At the HSE06 level, Co₃Al (space group No. 225) shows a net magnetic moment μ of 1.34 μ_B/atom. At the HISS level, SrCaSnO4 (space group Pmc21) shows an isotropic aggregate VS of 3.526 km/s and a Debye characteristic temperature from elastic data of 489.1 K. At the TASK level, Zn6S3Se2Te (space group P3m1) shows an electron effective mass m* of 0.22 m0. According to PBEsol, LaZrSi₃ (space group No. 194) has a K0 of 105 GPa. At the HSE06 level, La5YAu4Cd2 (space group I4mm) shows a N(E) within ~0.4 eV of EF of 0.702 states/eV per atom. At the PBEsol level, ThOsH6 (space group R-3m) (at 4 GPa) shows a static εr of 36.7. According to r2SCAN+rVV10, K₂MoBr₆ (space group No. 148) has a net magnetic moment μ of 0.22 μ_B/atom. At the LDA level, PtAu₃ (space group No. 12) shows a mean atomic volume of 16.2 Å3/atom. At the r2SCAN+SOC level, Ta₅NbN₆ (space group No. 139) shows a N(E) within ~0.4 eV of EF of 0.618 states/eV per atom. According to evGW0@r2SCAN, Ag2CdSnSTe3 (space group Cm) (-3% uniaxial strain along [010], other dimensions held) has a calculated minimum direct energy gap of 0.619 eV. At the r2SCAN level, B₆C (space group No. 166) (remark: without LO-TO splitting) shows a highest-frequency Γ mode without LO–TO splitting of 1213 1/cm. According to PBEsol, VAu₂ (space group No. 71) (remark: not the ground state) has a Drude ħω_p (rms average over x, y and z) of 3.575 eV, a bulk resistivity × MFP, directional mean of 12.11 10⁻¹⁶ Ω m², a Poisson's ratio (Hill) of 0.379, a polycrystalline longitudinal sound velocity of 3.871 km/s, an isotropic aggregate VS of 1.707 km/s and a Debye characteristic temperature from elastic data of 228.1 K. According to r2SCAN, BaCoO2 (space group Cmcm) has a maximum atom-resolved spin moment of 0.924 μ_B. At the r2SCAN level, AlB₄Sb₅ (space group No. 160) shows a lowest ω_opt(Γ) (< 0 if imaginary) of 48.42 1/cm. At the LDA level, Fe₉Ge (space group No. 12) (pressurized to 5 GPa) shows a N(E) within ~0.2 eV of EF of 0.895 states/eV per atom, a spin polarization P close to the Fermi level of -2.61 % and a maximum atom-resolved spin moment of 2.345 μ_B. At the HISS+SOC level, La₂Ni₃Ge (space group No. 187) (biaxial ε∥ = -1%, (0001) plane) shows a N(E) within ~0.2 eV of EF of 0.396 states/eV per atom, an E(ε) − E(0) of 2.404 meV atom⁻¹ and an average in-plane normal stress (+ tensile, − compressive) of -2.106 GPa. According to PBEsol, CsMgBeI₅ (space group No. 1) has a Debye characteristic temperature from elastic data of 88.70 K. At the BEEF-vdW level, K2NiF4-type Ca₂SiO₄ (space group No. 139) (biaxial ε∥ = +1%, (100) plane) (remark: without LO-TO splitting) shows a highest-frequency Γ mode without LO–TO splitting of 700 1/cm. At the r2SCAN level, NbNi₂Si₂ (space group No. 139) shows a ΔHf of -0.60 eV per atom. According to r2SCAN+D3(BJ), Sr₂GeO₄ (space group No. 11) (remark: doubtful: it includes the strain energy of another functional's geometry) has a ΔHf of -2.73 eV per atom. At the TM level, NaBC (space group P63/mmc) (-1.5% biaxial strain in the (0001) plane) shows a calculated Eg of 0.68 eV. According to r2SCAN, GaIn₃N₄ (space group No. 31) has a mean atomic volume of 14.4 Å3/atom. At the r2SCAN level, In2GeTe (space group I-42d) (-0.8% biaxial strain in the (001) plane) shows an E(ε) − E(0) of 0.798 meV atom⁻¹ and an average in-plane normal stress (+ tensile, − compressive) of -0.494 GPa. According to HSE06, BeHgGeS4 (space group I-4) (on the lattice of BeHgGeSe4) has a lowest ω_opt(Γ) (< 0 if imaginary) of 45.08 1/cm.